[HSE06] K2HfH6 (space group P-62m): computed band gap = 4.87 eV
[HSE06] MoIr4Rh2Ga (space group P4/mmm): computed band gap = 0.00 eV